Calculated properties

crystal  space group  measured  theory  bulk modulus [GPa]
MgSiO3  R32, rhombohedral  MgSiO3 (GdFeO3-type perovskite, Pnma): bulk modulus = 254 GPa (isothermal, from high-pressure compression)  rigid-ion Morse (force field)  215
Ca2AuSn  P4/mmm, tetragonal  -  PBEsol  50
RuRh2Ag  P3m1, trigonal  -  MACE-MPA-0 (machine-learned potential)  193
In2Al2AsSb3  P3m1, trigonal  -  PET-OMAD-S (machine-learned potential)  48
Nb8Au  I4/mmm  -  PET-OMat-S (machine-learned potential)  175
CuAl2AsS2  I-4m2, tetragonal  -  LDA  88
Sc5AgSe8  F-43m, cubic  -  PET-MAD-S 1.6 (machine-learned potential)  62
Lu2YAlO6  R-3, rhombohedral  -  r²SCAN  140